Computed values

r2SCAN meta-GGA run on Sc3AlTe6 (R-3) finished: bulk modulus B = 39 GPa
r2SCAN meta-GGA run on Ru3Co2RhAl6 (Cmmm) finished: bulk modulus B = 209 GPa
MACE-MPA-0 (machine-learned potential) run on CoNiAuAgSn4 (Cm) finished: bulk modulus B = 82 GPa
PET-OMAD-S (machine-learned potential) run on TaNb2Mo3 (Amm2) finished: bulk modulus B = 206 GPa